{"formula": "rhombohedral YZr₃Al₈", "sg": "R3m, #160", "xc": "DFT (r2SCAN)", "elastic stiffness C11 [GPa]": 234, "elastic stiffness C12 [GPa]": 47.5, "elastic stiffness C13 [GPa]": 51.6, "elastic stiffness C33 [GPa]": 225, "elastic stiffness C44 [GPa]": 97.1, "elastic stiffness C14 [GPa]": 4.9}
{"formula": "orthorhombic GaBF₄", "sg": "Pnma, #62", "xc": "DFT (r2SCAN)", "elastic stiffness C44 [GPa]": 5.7, "elastic stiffness C55 [GPa]": 6.6, "elastic stiffness C66 [GPa]": 9.0}
{"formula": "triclinic C₂₄H₃₀N₄NiO₂", "sg": "P1̄, #2", "xc": "r2SCAN+rVV10", "formation energy relative to the convex hull [meV/atom]": 182, "cohesive energy (E_coh) [eV atom⁻¹]": 4.76, "ρ_calc [g/cc]": 1.42}
{"formula": "monoclinic Ca₄Bi₂O₉", "sg": "P2₁/c, #14", "xc": "DFT (r2SCAN)", "mean atomic volume [Å3/atom]": 13.7}
{"formula": "triclinic C₁₆H₃₂CoN₂O₁₆P₄", "sg": "P1̄, #2", "xc": "r2SCAN+rVV10", "average Bader charge of N [e]": -1.19, "average Bader charge of H [e]": 0.28, "average Bader charge of Co [e]": 1.49, "average Bader charge of C [e]": 0.02, "average Bader charge of P [e]": 3.86, "average Bader charge of O [e]": -1.49}
{"formula": "monoclinic KMgTiCl₆", "sg": "C2/c, #15", "xc": "r2SCAN+U+rVV10", "heat of formation [eV atom⁻¹]": -2.08}
{"formula": "KCaP3O9", "sg": "P-6c2", "xc": "DFT (r2SCAN)", "mh* (ab plane) [m₀]": 13, "c-axis hole mass mh,c [m₀]": 1.9}
{"formula": "trigonal K₂SnAs₂S₆", "sg": "P3̄, #147", "xc": "r2SCAN+rVV10", "Vzz at the K nucleus [×10²¹ V/m²]": -0.30, "K quadrupolar asymmetry parameter ηQ": 0.00, "K quadrupolar coupling constant CQ (absolute value) [MHz]": 0.443, "position of the highest-frequency peak in the potassium NQR spectrum [MHz]": 0.222, "Vzz at the Sn nucleus [×10²¹ V/m²]": -1.20, "Sn quadrupolar asymmetry parameter ηQ": 0.00}